First-principles data

| formula | symmetry | system | expt. | method | remark | result |
|---|---|---|---|---|---|---|
| Co2Ni3Al2 | C2/m | - | - | HISS | doubtful: the cells may be in different spin or electronic states, so their differences needn't come from the stated change | net spin moment 0.60 μB/atom |
| (100)-oriented Cu2HfS2Se surface | C2/m | 9.2 Å film | - | WC | - | theoretical band-gap energy 0.98 eV |
| (100)-oriented Sc4Ru3Co surface | I4/mmm | 4.4 Å film | - | HSE03 | - | net spin moment 0.23 μB/atom |
| TiMo7 | P2/m | neutral Mo vacancy (site 2 of 4), 32-atom cell, Mo-rich | - | PBEsol | - | energy of formation 3.53 eV |
| Sn3TeSe8 | R-3m | - | - | r²SCAN+D3(BJ) | - | mean atomic volume 26.9 Å³/atom |
| Ir4Co8NiPt | C2 | - | - | PET-OMat-S (machine-learned potential) | - | formation energy from the elements 0.02 eV/atom |
| (110)-oriented Ir4Rh5Ni surface | P4/mmm | 5.7 Å film | - | HSE06 | - | theoretical band-gap energy 0.00 eV |
| BeV2O6 | C2 | neutral beryllium interstitial (Be_i), 36-atom cell | - | r²SCAN+D3(BJ)-ATM | - | total spin moment ms of the cell 2 μ_B |
| Ag3SeF2 | Immm | - | - | HSE06 | - | near-Fermi-level density of states (DOS, window half-width ≈ 0.2 eV) 0.196 states/eV per atom |
| InGaTe2 | - | Pb substituting for In in a sheet, 1 in 9 | - | LDA | doubtful: it includes the strain energy of another functional's geometry | substitutional energy 1.16 eV |
| LaPTe | Pnma | - | - | r²SCAN | - | unit cell dimension a 7.923 angstrom; lattice parameter b 4.080 angstrom; c-axis lattice parameter 10.29 angstrom; density ρ 5.942 g/cm^3; average distance from each atom to its closest neighbor 2.896 angstrom; shortest nearest-neighbor distance 2.473 angstrom |
| (110)-oriented Ge2SnTe4 surface | C2/m | 15.5 Å film | - | MS1 | - | vacuum work function 4.83 eV |
| Fe8Sn | I4/mmm | (001) surface, 7.1 Å film | - | HISS | - | net spin moment 2.67 μB/atom |
| Mn2Rh2CoIrSi2 | P-4m2 | - | - | r²SCAN | - | near-Fermi-level density of states (DOS, window half-width ≈ 0.4 eV) 0.234 states/eV per atom; spin polarisation of the electronic states near the Fermi level 90.34 %; largest on-site spin moment 3.720 μ_B; formation energy referenced to the F-43m phases of MnRhCoSi and MnRhIrSi -2.157 meV atom⁻¹ |
| TaNb4Ti2C7 | R-3m | nitrogen atom occupying a carbon lattice site (NC) (next to 6 Ti), 14.3% N | - | HSE06 | - | near-Fermi-level density of states (DOS, window half-width ≈ 0.4 eV) 0.282 states/eV per atom |
| Y3SeS2 | P-3m1 | neutral nitrogen interstitial (N_i), 24-atom cell, from the pure elements | - | r²SCAN+SOC | doubtful: it includes the strain energy of another functional's geometry | energy of formation -0.92 eV |
| MgZrSb2 | P-3m1 | (10-10) surface, 3.5 Å film | - | PET-OMat-S (machine-learned potential) | - | E_surf 0.79 J m-2 |
| RbNa2P | Pmmn | - | - | PET-MAD-S 1.6 (machine-learned potential) | - | shear modulus (VRH average) 11.16 GPa; Young's modulus E in the Hill approximation 27.68 GPa; VRH Poisson's ratio 0.240; polycrystalline longitudinal sound velocity 3.771 km/s; polycrystalline transverse sound velocity 2.206 km/s; Debye temperature derived from elastic moduli 236.0 K |
| (100)-oriented LiBaBi surface | P4/nmm | 12.4 Å film | - | r²SCAN | - | ionization energy 2.98 eV |
| (101)-oriented MgHf2Ir3 surface | P4/mmm | 6.0 Å film | - | HSEsol | - | vacuum work function 3.79 eV |
| CdF2 | P42/mnm | In substituting for Cd, 1 in 8 | undoped CdF2 (Fm-3m): band gap 8.0 eV (approximate value) | HSE06 | - | theoretical maximum gap around the Fermi energy 4.455 eV; theoretical E_LUMO − E_HOMO 0.000 eV |
| Ga4Al2AsSb5 | P3m1 | - | - | HSE06 | - | theoretical maximum gap around the Fermi energy 0.246 eV; theoretical E_LUMO − E_HOMO 0.246 eV |
| (100)-oriented MgPt5Pd2 surface | I4/mmm | 3.9 Å film | - | BEEF-vdW | - | vacuum work function 5.26 eV |
| NbS2H | - | P substituting for S in a sheet, 1 in 18 | - | r²SCAN | - | total spin moment ms of the cell 1 μ_B; largest on-site spin moment 0.292 μ_B |